Task: estimate the r²SCAN+SOC result for Sc4HfTiIr6 [C2/m] (+1% biaxial strain in the (100) plane).
Answer: DOS near EF (about ±0.4 eV) 0.428 states/eV per atom

Task: estimate the PBEsol result for tetragonal CdFeTi4 [P4/mmm].
Answer: DOS near EF (about ±0.4 eV) 0.827 states/eV per atom and max. Γ phonon freq. (computed cell) 340.9 1/cm

Q: What does r²SCAN+SOC give for VW2MoSi8 [Cmmm]?
A: The DOS near EF (about ±0.4 eV) is 0.235 states/eV per atom.

Q: What does r²SCAN+SOC give for tetragonal Al4Cu4MoV3 [I4mm]?
A: The DOS near EF (about ±0.4 eV) is 0.458 states/eV per atom and the ΔH_mix relative to VCuAl (P4/nmm) and MoCuAl (P4/nmm) is -5.237 meV atom⁻¹.

Task: estimate the AM05 result for CoIn4 [I4/mmm].
Answer: DOS near EF (about ±0.4 eV) 0.792 states/eV per atom

Q: What does HSE06 give for Mg4NbS5 [I4/m]?
A: The DOS near EF (about ±0.4 eV) is 0.363 states/eV per atom.

Task: estimate the PBEsol result for CoRu3Pd4Si4 [I-42m].
Answer: DOS near EF (about ±0.4 eV) 0.901 states/eV per atom, spin polarization around the Fermi energy -7.08 %, arithmetic mean of the Voigt and Reuss shear moduli 39.28 GPa, Hill Young's modulus EH 110.7 GPa, max. Γ phonon freq. (computed cell) 423.6 1/cm and largest single-site spin moment (m_max) 0.358 Bohr magnetons

Q: What does PBEsol give for orthorhombic Ag3Zn3Pt2La4 [Fmm2]?
A: The DOS near EF (about ±0.4 eV) is 0.683 states/eV per atom.

Task: estimate the PBEsol result for PdNi2 [Fmmm].
Answer: DOS near EF (about ±0.4 eV) 1.481 states/eV per atom, spin polarization around the Fermi energy -60.02 %, max. Γ phonon freq. (computed cell) 285.0 1/cm and largest single-site spin moment (m_max) 0.720 Bohr magnetons

Q: What does HSE06 give for tetragonal MoNb7W4 [I4/mmm] (using the Ta4Nb7Mo cell parameters)?
A: The DOS near EF (about ±0.4 eV) is 0.764 states/eV per atom.

Task: estimate the BEEF-vdW result for tetragonal Mo2SrSiGeC [P4mm].
Answer: DOS near EF (about ±0.4 eV) 0.492 states/eV per atom and ΔH_mix relative to SrMo2Si2C (P4/mmm) and SrMo2Ge2C (P4/mmm) -3.265 meV atom⁻¹

Q: What does OFR2 give for Hf3Au6Zn2Ga [Immm] (on the lattice of Hf3Rh6Zn2Ga)?
A: The DOS near EF (about ±0.4 eV) is 0.281 states/eV per atom.

Q: What does r2SCAN give for tetragonal ordered Ba0.5Sr0.5InAl [P4mm]?
A: The DOS near EF (about ±0.4 eV) is 0.275 states/eV per atom and the max. Γ phonon freq. (computed cell) is 246.4 1/cm.

Q: What does BEEF-vdW give for tetragonal Rh2CoTi3 [P4/mmm]?
A: The DOS near EF (about ±0.4 eV) is 1.174 states/eV per atom and the largest single-site spin moment (m_max) is 1.010 Bohr magnetons.

Q: What does PBEsol give for AlB2-type TaB2?
A: The DOS near EF (about ±0.4 eV) is 0.326 states/eV per atom, the direction-averaged Drude plasma frequency is 9.266 eV, the basal-plane Drude plasma energy ħω_p is 9.149 eV, the Drude plasma energy ħω_p along the c axis is 9.495 eV, the directionally averaged resistivity–mean free path product is 5.657 10⁻¹⁶ Ω m² and the product of resistivity and electron mean free path in the ab plane is 5.731 10⁻¹⁶ Ω m².

Task: estimate the HISS result for hexagonal MoZrHfN3 [P-6m2].
Answer: DOS near EF (about ±0.4 eV) 0.419 states/eV per atom